Calculated properties

amorphous In2O3, In atom (bonded to 6 O; 3.86 Å from the defect) at interstitial H (charge -1; as a hydroxyl; nearest metals In at 2.6 Å, In at 2.7 Å, In at 2.8 Å, In at 2.9 Å and In at 2.9 Å); HSE06 on r²SCAN geometries (remark: such values missed their lab check, which had only other elements; a learned potential made the glass; it may ionize in a larger cell; metals trap two of the electrons, and in HSE06 such forms are almost never as stable as charge +1; includes a lasting rearrangement of the glass); ¹¹⁵In C_Q: 130 MHz
InGaZnO4 (amorphous, low density, 4.75 g/cm³), In atom (bonded to 5 O and 1 H; to 5 O without the defect; 2.04 Å from the defect) at an O vacancy holding one H (charge +1; as H on metal; the missing O was bonded to 2 In, 1 Ga and 1 Zn; nearest metals Ga at 2.0 Å, In at 2.0 Å, In at 2.5 Å, Zn at 2.8 Å and Zn at 3.5 Å); HSE06 on r²SCAN geometries (remark: such values missed their lab check, which had only other elements; a learned potential made the glass); ¹¹⁵In C_Q: 350 MHz
amorphous In-Ga-Zn oxide (In:Ga:Zn = 4:2:3), In atom (bonded to 6 O; 3.59 Å from the defect) at an O vacancy (charge +2; the missing O was bonded to 1 In, 1 Ga and 1 Zn; nearest metals Zn at 2.0 Å, Ga at 2.5 Å, In at 2.5 Å, Zn at 3.2 Å and Ga at 3.6 Å); r2SCAN meta-GGA (remark: such values missed their lab check, which had only other elements; a learned potential made the glass); ¹¹⁵In C_Q: -203 MHz; asymmetry ηQ of the quadrupole coupling tensor: 0.73
amorphous In-Ga-Zn oxide (In:Ga:Zn = 1:1:4), In atom (bonded to 6 O; 3.64 Å from the defect) at an O vacancy holding one H (charge +1; as H on metal; the missing O was bonded to 1 Ga and 2 Zn; nearest metals Zn at 1.9 Å, Ga at 1.9 Å, Zn at 2.3 Å, Zn at 3.5 Å and In at 3.6 Å); LAK on r²SCAN geometries (remark: such values missed their lab check, which had only other elements; a learned potential made the glass); ¹¹⁵In C_Q: -153 MHz
amorphous In-Ga oxide (In:Ga = 3:1), In atom (bonded to 6 O; 3.38 Å from the defect) at interstitial H (charge -1; as H on metal; nearest metals Ga at 1.7 Å, In at 1.7 Å, Ga at 2.6 Å, In at 2.9 Å and In at 3.4 Å); HSE06 on r²SCAN geometries (remark: such values missed their lab check, which had only other elements; a learned potential made the glass; usually not the lowest form at this charge; includes a lasting rearrangement of the glass; the sign means little, as η is near 1); ¹¹⁵In C_Q: -101 MHz
amorphous oxide with a metal composition of In:Ga:Zn = 3:1:1, In atom (bonded to 6 O at 2.06 to 2.31 Å), defect-free, quenched sample 2; r²SCAN with semicore states (remark: such values missed their lab check, which had only other elements; a learned potential made the glass); ¹¹⁵In C_Q: 98 MHz
amorphous In-Ga-Zn oxide (In:Ga:Zn = 2:1:2), In atom (neighbours O at 2.03, 2.04, 2.10, 2.22 and 2.53 Å; nearest metal Zn at 3.04 Å; 2.27 Å from the defect) at an O vacancy (charge +2; the missing O was bonded to 2 In and 2 Zn; nearest metals Zn at 1.8 Å, In at 2.3 Å, Zn at 2.9 Å, In at 2.9 Å and Zn at 3.2 Å); HSE06 on r²SCAN geometries (remark: such values missed their lab check, which had only other elements; a learned potential made the glass); ¹¹⁵In C_Q: -404 MHz; asymmetry ηQ of the quadrupole coupling tensor: 0.53
amorphous In-Ga oxide (In:Ga = 1:1), In atom (bonded to 5 O at 2.04 to 2.21 Å), defect-free, quenched sample 1; HSE06 on r²SCAN geometries (remark: such values missed their lab check, which had only other elements; a learned potential made the glass); ¹¹⁵In C_Q: -160 MHz
amorphous oxide with a metal composition of In:Ga:Zn = 2:1:1, In atom (bonded to 5 O at 2.03 to 2.22 Å), defect-free, quenched sample 3; LAK on r²SCAN geometries (remark: such values missed their lab check, which had only other elements; a learned potential made the glass); ¹¹⁵In C_Q: 237 MHz
amorphous oxide with a metal composition of In:Ga:Zn = 5:1:6, In atom (bonded to 6 O at 2.13 to 2.23 Å), defect-free, quenched sample 2; r²SCAN with semicore states (remark: such values missed their lab check, which had only other elements; a learned potential made the glass); ¹¹⁵In C_Q: -121 MHz
amorphous indium zinc oxide with an atomic In:Zn ratio of 1:3, In atom (with a share of the trapped electrons; neighbours O at 2.20, 2.28, 2.29 and 2.31 Å; nearest metal Zn at 2.73 Å; 1.7 Å from the defect) at an O vacancy holding one H (charge -1; as H on metal; the missing O was bonded to 3 In and 1 Zn; nearest metals In at 1.7 Å, Zn at 2.0 Å, Zn at 2.2 Å, Zn at 2.7 Å and Zn at 3.0 Å); r2SCAN meta-GGA (remark: such values missed their lab check, which had only other elements; a learned potential made the glass; it may ionize in a larger cell; metals trap two of the electrons, and in HSE06 such forms are almost never as stable as charge +1); ¹¹⁵In C_Q: -203 MHz; asymmetry ηQ of the quadrupole coupling tensor: 0.54
amorphous oxide with a metal composition of In:Ga:Zn = 3:2:1, In atom (bonded to 6 O; 2.94 Å from the defect) at interstitial H (charge +1; as a hydroxyl; nearest metals Ga at 2.4 Å, In at 2.6 Å, In at 2.9 Å, In at 2.9 Å and In at 3.1 Å); HSE06 on r²SCAN geometries (remark: such values missed their lab check, which had only other elements; a learned potential made the glass; includes a lasting rearrangement of the glass); ¹¹⁵In C_Q: 201 MHz
amorphous oxide with a metal composition of In:Ga:Zn = 2:2:1, In atom (bonded to 6 O at 2.12 to 2.34 Å) (the higher in coupling of 2 such), defect-free, quenched sample 7; r²SCAN with semicore states (remark: such values missed their lab check, which had only other elements; a learned potential made the glass); ¹¹⁵In C_Q: 167 MHz
amorphous oxide with a metal composition of In:Ga:Zn = 10:1:1, In atom (bonded to 6 O at 2.17 to 2.28 Å), defect-free, quenched sample 2; LAK on r²SCAN geometries (remark: such values missed their lab check, which had only other elements; a learned potential made the glass); ¹¹⁵In C_Q: -138 MHz
amorphous indium zinc oxide with an atomic In:Zn ratio of 5:1, In atom (bonded to 6 O at 2.09 to 2.52 Å), defect-free, quenched sample 1; r2SCAN meta-GGA (remark: such values missed their lab check, which had only other elements; a learned potential made the glass); ¹¹⁵In C_Q: 319 MHz; asymmetry ηQ of the quadrupole coupling tensor: 0.42
amorphous oxide with a metal composition of In:Ga:Zn = 1:3:2, In atom (bonded to 5 O; 3.94 Å from the defect) at an O vacancy (charge 0; the missing O was bonded to 3 Ga; nearest metals Ga at 1.4 Å, Ga at 1.6 Å, Ga at 3.3 Å, Zn at 3.3 Å and Zn at 3.3 Å); r2SCAN meta-GGA (remark: such values missed their lab check, which had only other elements; a learned potential made the glass); ¹¹⁵In C_Q: -219 MHz; asymmetry ηQ of the quadrupole coupling tensor: 0.53
amorphous indium zinc oxide with an atomic In:Zn ratio of 1:1, In atom (bonded to 6 O; to 5 O without the defect; 3.01 Å from the defect) at an O vacancy (charge +2; the missing O was bonded to 2 In and 1 Zn; nearest metals In at 2.1 Å, Zn at 2.2 Å, In at 2.3 Å, Zn at 2.9 Å and In at 2.9 Å); HSE06 on r²SCAN geometries (remark: such values missed their lab check, which had only other elements; a learned potential made the glass); ¹¹⁵In C_Q: 357 MHz
amorphous indium zinc oxide with an atomic In:Zn ratio of 2:1, In atom (bonded to 5 O; 3.51 Å from the defect) at an O vacancy holding two H (charge +2; as one H on metal and a hydroxyl; the missing O was bonded to 4 In; nearest metals In at 2.1 Å, In at 2.2 Å, In at 2.7 Å, In at 3.1 Å and In at 3.5 Å); LAK on r²SCAN geometries (remark: such values missed their lab check, which had only other elements; a learned potential made the glass); ¹¹⁵In C_Q: 331 MHz
amorphous oxide with a metal composition of In:Ga:Zn = 3:1:2, In atom (bonded to 5 O at 2.10 to 2.23 Å), defect-free, quenched sample 2; HSE06 on r²SCAN geometries (remark: such values missed their lab check, which had only other elements; a learned potential made the glass); ¹¹⁵In C_Q: -181 MHz
amorphous indium gallium oxide with an atomic In:Ga ratio of 1:2, In atom (bonded to 5 O; 3.36 Å from the defect) at an O vacancy holding one H (charge -1; as H on metal; the missing O was bonded to 2 In and 2 Ga; nearest metals Ga at 1.9 Å, Ga at 2.4 Å, In at 2.5 Å, In at 2.6 Å and In at 2.7 Å); r2SCAN meta-GGA (remark: such values missed their lab check, which had only other elements; a learned potential made the glass; metals trap two of the electrons, and in HSE06 such forms are almost never as stable as charge +1); ¹¹⁵In C_Q: 293 MHz; asymmetry ηQ of the quadrupole coupling tensor: 0.84
amorphous indium gallium oxide with an atomic In:Ga ratio of 2:1, In atom (bonded to 4 O; to 5 O without the defect; 2.97 Å from the defect) at interstitial H (charge -1; as H on metal; nearest metals In at 1.9 Å, Ga at 2.4 Å, In at 2.6 Å, Ga at 2.9 Å and In at 3.0 Å); r2SCAN meta-GGA (remark: such values missed their lab check, which had only other elements; a learned potential made the glass; usually not the lowest form at this charge); ¹¹⁵In C_Q: -208 MHz; asymmetry ηQ of the quadrupole coupling tensor: 0.72
amorphous oxide with a metal composition of In:Ga:Zn = 5:1:3, In atom (bonded to 5 O at 2.01 to 2.53 Å), defect-free, quenched sample 4; r²SCAN with semicore states (remark: such values missed their lab check, which had only other elements; a learned potential made the glass); ¹¹⁵In C_Q: 189 MHz
amorphous oxide with a metal composition of In:Ga:Zn = 4:1:1, In atom (bonded to 6 O; 3.88 Å from the defect) at an O vacancy holding two H (charge 0; as two H on metals; the missing O was bonded to 2 In, 1 Ga and 1 Zn; nearest metals Ga at 2.0 Å, In at 2.4 Å, Zn at 2.4 Å, In at 2.5 Å and In at 3.2 Å); HSE06 on r²SCAN geometries (remark: such values missed their lab check, which had only other elements; a learned potential made the glass); ¹¹⁵In C_Q: 143 MHz
amorphous indium zinc oxide with an atomic In:Zn ratio of 1:2, In atom (bonded to 5 O at 2.10 to 2.30 Å), defect-free, quenched sample 1; r²SCAN with semicore states (remark: such values missed their lab check, which had only other elements; a learned potential made the glass); ¹¹⁵In C_Q: -280 MHz